First-principles data

With HSE06@PBE, we obtain for chalcopyrite CdGeP2 in I-42d a calculated VBM–CBM gap of 1.55 eV. Experimentally, it has a band gap of 1.72 eV (chalcopyrite, 298 K, direct). Calculations on PbSnS2 in P4/mmm with r2SCAN+SOC (remark: doubtful: it includes the strain energy of another functional's geometry) yield an energy relative to the R-3m ordering of 5.170 meV per atom. Calculations on TaV2W3 in Cmmm with GGA-PBE (remark: doubtful: the k-mesh, or the interpolation on it, may be too coarse) yield a mean density of states in a window of roughly ±0.2 eV centred on E_F of 0.788 states/eV per atom. With MACE-MPA-0 (machine-learned potential), we obtain for MgCd3Zn4O8 in P3m1 a formation energy of -1.52 eV/atom. Calculations on Ga2CO in P3m1 with SevenNet-l3i5 (machine-learned potential) yield a volume per atom of 12.8 Å^3/atom. With TPSS, we obtain for LaH2 in P4_2/mnm a mean density of states in a window of roughly ±0.2 eV centred on E_F of 0.493 states/eV per atom. Calculations on Ir5CoAl6 in Cmmm ([100] axis strained uniaxially by +1%) with GGA-PBE yield a lattice constant a of 4.284 Å, a unit cell dimension b of 12.71 Å, a c-axis lattice parameter of 5.951 Å, a density ρ of 12.12 g/cm^3, a nearest-neighbor distance averaged over all atoms of 2.561 Å and a d_min(Co–first shell) of 2.539 Å. With GGA-PBEsol, we obtain for CsSrCl3 in Cm (+0.75% uniaxial strain along [100]) (remark: doubtful) a hole effective mass m_h* harmonically averaged over directions of 2.544 m_0. With GGA-PBEsol, we obtain for CrWN2 in P-6m2 (remark: not the ground state) a mean density of states in a window of roughly ±0.2 eV centred on E_F of 0.788 states/eV per atom, a mean Fermi velocity ⟨v_F⟩ of 3.401 10⁵ m/s, a degree of spin polarisation around E_F of 11.98 % and a largest local magnetic moment (spin contribution) of 0.335 Bohr magnetons. With LDA, we obtain for a 2D sheet of AgBiCl4 a calculated VBM–CBM gap of 1.38 eV. Calculations on GaAl3O6 in R3 (under +4.5% shear between [1-100] and [11-20]) with GGA-PBE yield a strain energy E_s of 7.709 meV per atom and a τ_shear of 6.033 GPa. Calculations on Ho3Ni11C4 in P6/mmm with GGA-PBE yield a lattice constant a of 4.997 Å and a c-axis lattice parameter of 9.673 Å. With r2SCAN+rVV10, we obtain for RuCoNi3Al5 in Amm2 (remark: doubtful: it includes the strain energy of another functional's geometry) a formation energy of -0.68 eV/atom. Calculations on ferroelectric LiTaO3 (under uniaxial strain of +1% in the [11-20] direction, other dimensions fixed) with LDA yield a CBM effective mass of 0.90 m_0. Calculations on Al6P5As in P3m1 with GFN1-xTB (tight binding) yield a VRH shear modulus G of 35.64 GPa, a Young's modulus E in the Hill approximation of 91.24 GPa, a stiffness matrix element C11 of 121.4 GPa, a stiffness matrix element C12 of 49.81 GPa, a stiffness matrix element C13 of 34.98 GPa and a stiffness matrix element C33 of 139.7 GPa. Calculations on SnCl4 in P2/c with vdW-DF-cx yield a volume per atom of 26.9 Å^3/atom.